Simulation summary

Crystal, Symmetry, Case, Method, Remark, Surface energy γ [J m-2]
(110) La2Ni2Ga surface, Cmmm, 11.3 Å film, r2SCAN+SOC, -, 1.18
(11-20) HfAuN surface, R-3m, 10.5 Å film, GGA-PBEsol, -, 1.54
(10-10) Ti6CoS2 surface, P-62m, 17.3 Å film, MACE-MPA-0 (machine-learned potential), -, 1.27
(100) Sr2CuFeO3S surface, P4/nmm, 3.8 Å film, GGA-PBEsol, -, 0.81
(100) Pt5Zn2Al surface, Pbam, 10.8 Å film, PET-OMat-S (machine-learned potential), -, 1.63
(100) Zr6C2N surface, P42/mnm, 10.8 Å film, HISS, doubtful: it includes the strain energy of another functional's geometry, 2.58
(101) CaNi4Sn2 surface, I4/mcm, 13.6 Å film, HSE, doubtful: it includes the strain energy of another functional's geometry, 1.35
(0001) Sc3Rh2 surface, P-3m1, 5.5 Å film, OFR2, doubtful: it includes the strain energy of another functional's geometry, 1.01
(100) Ta3Mo surface, I4/mmm, 4.6 Å film, EAM (force field), -, 2.07
YCu4P2, P42/mnm, "(001) surface, 5.6 Å film", GGA-PBEsol, -, 1.47
(11-20) CoAg surface, P3m1, 6.7 Å film, MACE-MPA-0 (machine-learned potential), -, 1.10
(100) Sc2InN3 surface, P4/nmm, 8.0 Å film, r²SCAN, -, 2.62